Simulation summary

A Ga atom (bonded to 4 O; 3.41 Å from the defect) at an O vacancy (charge 0; the missing O was bonded to 1 In, 1 Ga and 2 Zn; nearest metals Ga at 1.5 Å, Zn at 1.8 Å, In at 2.3 Å, Zn at 2.6 Å and Ga at 3.4 Å) in amorphous InGaZnO4 cooled from the melt at 270 K/ps was studied in LAK on r2SCAN geometries (remark: such values missed their lab check; a learned potential made the glass; the structure isn't a minimum in HSE06; includes a lasting rearrangement of the glass), where its ⁷¹Ga quadrupolar coupling constant C_Q equals 20.7 MHz.